Simulation summary

Pb2KCsO3 (C2)
functional: DFT (r2SCAN)
length of lattice vector a: 12.48 Å
lattice parameter b: 8.833 Å
c-axis length: 8.827 Å
mass per unit volume: 6.082 g cm⁻³
average nearest-neighbor distance: 2.402 Å
conventional unit-cell parameter β: 134.6 degrees

In5AgS4Se4 (P-42m)
functional: hybrid DFT (HSE06)
length of lattice vector a: 5.754 Å
c-axis length: 11.82 Å
mass per unit volume: 4.778 g cm⁻³
average nearest-neighbor distance: 2.533 Å
In–neighbour distance averaged over the 4 closest atoms: 2.537 Å

In2GaAlP4 (P3m1), at 4 GPa
functional: hybrid DFT (HSE06)
length of lattice vector a: 3.943 Å
c-axis length: 13.05 Å
mass per unit volume: 4.255 g cm⁻³
average nearest-neighbor distance: 2.395 Å
minimum first-shell coordination distance d_min of Ga: 2.350 Å
largest Ga–ligand distance in the first coordination shell: 2.392 Å

Mo3Ta (Immm)
functional: DFT (r2SCAN)
length of lattice vector a: 3.185 Å
lattice parameter b: 4.499 Å
c-axis length: 9.012 Å
mass per unit volume: 12.06 g cm⁻³
average nearest-neighbor distance: 2.738 Å
Ta–neighbour distance averaged over the 14 closest atoms: 2.941 Å